Crystal & System & Method & Remark & Result \\
\hline
interstitial H in amorphous In-Ga-Zn oxide (In:Ga:Zn = 1:1:4) & 24 sampled sites that can trap electrons, Fermi level at the conduction band minimum & HISS & a learned potential made the glass & site fraction with stable q = +1 88 %; site fraction with stable q = -1 12 % \\
H interstitial defect in a low-density amorphous InGaZnO$_4$ network (4.75 g cm⁻³) & E$_F$ = E$_C$, 32 sampled sites capable of trapping electrons & hybrid DFT (HSE06) & a learned potential made the glass & site fraction with stable q = +1 91 %; site fraction with stable q = -1 9 % \\
one H substituting for O in amorphous In-Ga-Zn oxide (In:Ga:Zn = 5:1:3) & E$_F$ = E$_C$, 12 sampled sites capable of trapping electrons & hybrid DFT (HSE06) & a learned potential made the glass; not checked against measurements & site fraction with stable q = +1 100 % \\
H interstitial defect in amorphous In$_2$O$_3$ & E$_F$ = E$_C$, 28 sampled sites capable of trapping electrons & DD-PBE0 & a learned potential made the glass & site fraction with stable q = +1 100 % \\
one H substituting for O in amorphous In-Ga-Zn oxide (In:Ga:Zn = 10:1:1) & E$_F$ = E$_C$, 18 sampled sites capable of trapping electrons & hybrid DFT (HSE06) & a learned potential made the glass; not checked against measurements & site fraction with stable q = +1 100 % \\
V_O+H complex in a-InGaO with In:Ga = 1:1 & E$_F$ = E$_C$, 24 sampled sites capable of trapping electrons & hybrid DFT (HSE06) & a learned potential made the glass; not checked against measurements & site fraction with stable q = +1 96 %; site fraction with stable q = -1 4 % \\
interstitial H in amorphous In-Ga oxide (In:Ga = 2:1) & 32 sampled sites that can trap electrons, Fermi level at the conduction band minimum & hybrid DFT (HSE06) & a learned potential made the glass & site fraction with stable q = +1 100 % \\
one H substituting for O in amorphous In-Ga-Zn oxide (In:Ga:Zn = 1:1:2) & E$_F$ = E$_C$, 24 sampled sites capable of trapping electrons & hybrid DFT (HSE06) & a learned potential made the glass; not checked against measurements & site fraction with stable q = +1 100 % \\
interstitial H in amorphous In-Ga oxide (In:Ga = 3:1) & 32 sampled sites that can trap electrons, Fermi level at the conduction band minimum & DFT (r2SCAN) & a learned potential made the glass & site fraction with stable q = +1 100 % \\
an O vacancy holding one H in amorphous In-Ga oxide (In:Ga = 1:2) & 24 sampled sites that can trap electrons, Fermi level at the conduction band minimum & DD-PBE0 & a learned potential made the glass; not checked against measurements & site fraction with stable q = +1 67 %; site fraction with stable q = -1 33 % \\
V_O+H complex in a-InGaO with In:Ga = 1:5 & E$_F$ = E$_C$, 22 sampled sites capable of trapping electrons & HSE06 (relaxed in HSE06) & a learned potential made the glass; not checked against measurements & site fraction with stable q = +1 86 %; site fraction with stable q = -1 14 % \\
interstitial hydrogen in amorphous indium gallium zinc oxide (In:Ga:Zn = 3:1:1) & E$_F$ = E$_C$, 30 sampled sites capable of trapping electrons & HSE06 (relaxed in HSE06) & a learned potential made the glass & site fraction with stable q = +1 100 % \\
one H substituting for O in amorphous In-Ga-Zn oxide (In:Ga:Zn = 1:3:6) & E$_F$ = E$_C$, 24 sampled sites capable of trapping electrons & DD-PBE0 & a learned potential made the glass; not checked against measurements & site fraction with stable q = +1 62 %; site fraction with stable q = -1 38 % \\
a-In-Zn-O (In:Zn = 1:5) containing an H_i defect & E$_F$ = E$_C$, 23 sampled sites capable of trapping electrons & HSE06 (relaxed in HSE06) & a learned potential made the glass & site fraction with stable q = +1 100 % \\
V_O+H complex in a-InZnO with In:Zn = 1:1 & E$_F$ = E$_C$, 15 sampled sites capable of trapping electrons & hybrid DFT (HSE06) & a learned potential made the glass; not checked against measurements & site fraction with stable q = +1 100 % \\
interstitial hydrogen in amorphous indium gallium zinc oxide (In:Ga:Zn = 4:1:1) & E$_F$ = E$_C$, 24 sampled sites capable of trapping electrons & HSE06 (relaxed in HSE06) & a learned potential made the glass & site fraction with stable q = +1 100 % \\
one H substituting for O in amorphous In-Ga-Zn oxide (In:Ga:Zn = 3:1:2) & E$_F$ = E$_C$, 17 sampled sites capable of trapping electrons & hybrid DFT (HSE06) & a learned potential made the glass; not checked against measurements & site fraction with stable q = +1 100 % \\
V_O+H complex in a-GaZnO with Ga:Zn = 1:2 & E$_F$ = E$_C$, 21 sampled sites capable of trapping electrons & DFT (r2SCAN) & a learned potential made the glass; not checked against measurements & site fraction with stable q = +1 100 % \\
a-In-Zn-O (In:Zn = 5:1) containing an H_i defect & E$_F$ = E$_C$, 25 sampled sites capable of trapping electrons & HSE06 (relaxed in HSE06) & a learned potential made the glass & site fraction with stable q = +1 100 % \\
interstitial hydrogen in amorphous indium gallium zinc oxide (In:Ga:Zn = 2:1:2) & E$_F$ = E$_C$, 25 sampled sites capable of trapping electrons & HSE06 (relaxed in HSE06) & a learned potential made the glass & site fraction with stable q = +1 100 % \\